Simulation summary

Zr3FeCo2N (Fd-3m) by DFT-r2SCAN -> net magnetization 0.66 μB/atom
TiNi₃ (R3̄m) by DFT-r2SCAN -> net magnetization 0.00 μB/atom
SrYAuTe₃ (Cmcm) by r2SCAN+rVV10 -> net magnetization 0.00 μB/atom
KY₂NiO₄ (C2/m) by r2SCAN+U -> net magnetization 0.00 μB/atom
SrPt3Se4 (Pm-3n) by r2SCAN+rVV10 -> net magnetization 0.00 μB/atom
TiV2S7 (P21/m) by r2SCAN+rVV10 (remark: the magnetic order is undecided) -> net magnetization 0.20 μB/atom
AlV₂O₄ (C2/m) by r2SCAN+U -> net magnetization 0.00 μB/atom
MnGa3As4 (I-42m) by DFT-r2SCAN -> net magnetization 0.50 μB/atom
BaCo₄Pt₂ (C2/m) by DFT-r2SCAN (remark: the magnetic order is undecided) -> net magnetization 1.06 μB/atom
HfMnZn₂ (Pmn2₁) by DFT-r2SCAN -> net magnetization 0.71 μB/atom
FePdSnGeS4 (Pca21) by r2SCAN+rVV10 -> net magnetization 0.00 μB/atom
Rh₂Sn₆Ge (Pmmn) by DFT-PBEsol -> net magnetization 0.00 μB/atom
SrScZrN₃ (Imm2) by DFT-r2SCAN -> net magnetization 0.00 μB/atom
Bi2IrO5 (Pbam) by r2SCAN+rVV10 -> net magnetization 0.00 μB/atom
Li₇V₅S₁₂ (P1̄) by DFT-r2SCAN -> net magnetization 0.33 μB/atom
HfW4O12 (P-1) by r2SCAN+U -> net magnetization 0.00 μB/atom
Sr₃WP₄ (R3m) by DFT-r2SCAN -> net magnetization 0.00 μB/atom
Ti₃VC₄ (Cmmm) by DFT-r2SCAN -> net magnetization 0.00 μB/atom
CsSeO₂F (Pnma) by DFT-r2SCAN -> net magnetization 0.00 μB/atom
CaPd₅C₃ (P3̄m1) by DFT-r2SCAN -> net magnetization 0.00 μB/atom
CaYNiF₇ (P2₁) by r2SCAN+U -> net magnetization 0.00 μB/atom
BN (F-43m) by HSEsol -> net magnetization 0.00 μB/atom
FeGeF7 (P2/m) by r2SCAN+U+rVV10 -> net magnetization 0.00 μB/atom
YMgFe₂ (P6₃/mmc) by DFT-r2SCAN -> net magnetization 0.00 μB/atom
Zn₃HfS₅ (Pm) by r2SCAN+rVV10 -> net magnetization 0.00 μB/atom
Sr₃Ag₂Hg₂P₄ (P3̄m1) by r2SCAN+rVV10 -> net magnetization 0.00 μB/atom
MnCuP (P6̄2m) by DFT-r2SCAN -> net magnetization 0.00 μB/atom
LaMg₂ScO₅ (Cmcm) by DFT-r2SCAN -> net magnetization 0.00 μB/atom
Y₃ScO₆ (Pm) by DFT-r2SCAN -> net magnetization 0.00 μB/atom
YCuCdAs₂ (P3m1) by r2SCAN+U -> net magnetization 0.00 μB/atom
Y₂Ge₂N₄Se (P3̄) by r2SCAN+rVV10 -> net magnetization 0.00 μB/atom
Ti4N (Cmce) by DFT-r2SCAN -> net magnetization 0.00 μB/atom